Simulation summary

Within r²SCAN+rVV10, Ta₃Te₂ in I4/mmm is found to have a mass per unit volume of 11.86 g/cm^3, a decomposition energy (negative if stable) of 16 meV per atom, a cohesive energy per atom of 6.29 eV per atom and a DOS at the Fermi level of 0.45 per eV per atom.
Rb₂Ta₄O₁₁ in R3̄c was studied in r²SCANh, where its theoretical direct band gap equals 4.76 eV, its theoretical band-gap energy (incl. SOC) equals 4.46 eV, its mass per unit volume equals 8.32 g/cm^3 and its decomposition energy (negative if stable) equals -9 meV per atom.
Within DFT-HSE06, GaAlAsP in R3m is found to have a theoretical direct band gap of 2.07 eV, a mass per unit volume of 3.88 g/cm^3 and a decomposition energy (negative if stable) of 34 meV per atom.
The (112̄2) facet of Zr₅Si₃B in P6₃/mcm was studied in DFT-r2SCAN, where its surface energy γ equals 1.97 J/m2.
rock-salt hafnium carbide was studied in DFT-PBEsol, where its electrical resistivity at 300 K equals 13.3 μΩ·cm. In the lab, it shows a resistivity of 45 μΩ cm (rock salt).
Within phonons at Γ and the response to a field (r²SCAN), Ga4SnO8 in C2/m is found to have a low-frequency dielectric constant used as input to AMSET of 9.7 and a polar phonon effective energy ħω_eff of 71 meV.
Within DFT-HSE06, lithium yttrium molybdate in P1̄ is found to have a theoretical band gap E_g of 4.94 eV.
Cu2Ge in Pnma was studied in DFT-r2SCAN, where its theoretical band gap E_g equals 0.00 eV.
LiGaS2 in Pna21 was studied in r²SCAN with independent particles and HSE06's gap, at 589 nm, where its Δn at 589 nm (for hν < direct E_g) equals 0.020 and its sub-direct-gap refractive index n(589 nm) equals 2.22.
The (010) facet of Mg₂MnPd₆ in Pnma was studied in DFT-r2SCAN, where its surface energy γ equals 1.45 J/m2.
Within r²SCAN+rVV10, hexacyanocobaltic acid in P3̄1m is found to have a theoretical band gap E_g of 4.74 eV.
ZrNbSi in I4/mmm (spin-orbit: if heavy) was studied in r²SCAN with the coupling to phonons, where its r2SCAN electronic specific heat coefficient γ, including any spin-orbit correction equals 4.31 mJ/(mol K²).
LiLuTeS in R3m was studied in DFT-HSE06, where its theoretical direct band gap equals 3.00 eV.
The (112̄1) facet of 8H-silicon carbide in P6₃mc was studied in DFT-r2SCAN (remark: may be polar), where its surface energy γ equals 3.39 J/m2. As measured, SiC (phase not stated) has a mean surface energy of 2.8 J/m² (ceramic).
Ca2Ni3O8 in C2/m was studied in DFT-r2SCAN, where its static dielectric constant equals 11.7.
Within DFT-r2SCAN, the (111) surface of B2 YRh in Pm-3m is found to have a surface energy γ of 1.52 J/m2.